{"formula": "Ag2SeO4", "sg": "P31m, #157", "xc": "r2SCAN", "electron density-of-states effective mass [m₀]": 0.44, "smallest principal value of the conduction-band effective mass tensor [m₀]": 0.32, "effective electron mass mn* in the direction of largest mass [m₀]": 0.90, "splitting between the lowest and next conduction bands at the conduction band minimum [eV]": 4.07, "m*_DOS of holes (r2SCAN) [m₀]": 5.72, "mh* along the lightest direction [m₀]": 0.96}
{"formula": "HgLa2S2Br4", "sg": "C2/m, #12", "xc": "DD-r2SCANH with spin-orbit coupling", "DD-r²SCANH Eg(min. direct) − Eg(fundamental) [eV]": 0.00}
{"formula": "GaF2", "sg": "Pc, #7", "xc": "r2SCAN+D4", "V/N [Å^3/atom]": 14.6}
{"formula": "Sr2Rb4Sb2O", "sg": "I4/mmm, #139", "xc": "PBEsol", "remark": "without LO-TO splitting", "highest-frequency Γ mode without LO–TO splitting [1/cm]": 346}
{"formula": "B2 ThTe", "xc": "r2SCAN", "300 K resistivity of 8-nm-wide square nanowires calculated with the r²SCAN functional [uOhm cm]": 16.0}
{"formula": "Li2CoIn", "sg": "I-4m2", "xc": "r2SCAN", "E_f [eV atom⁻¹]": -0.05}
{"formula": "MnCu2Si", "sg": "I4/mmm, #139", "xc": "r2SCAN", "calculated energy band gap [eV]": 0.00}
{"formula": "PbSi5O12", "sg": "C2/m, #12", "xc": "r2SCAN", "mh* along the heaviest direction [m₀]": 2.17, "energy separation between the highest and second-highest valence bands at the VBM k-point [eV]": 0.79, "smallest splitting between the lowest and next conduction bands near the conduction band minimum [eV]": 2.30, "smallest energy separation to the next band among states near the valence band maximum [eV]": 0.61, "magnitude of the exchange splitting of the conduction band edge [eV]": 0.00, "magnitude of the exchange splitting of the valence band edge [eV]": 0.00}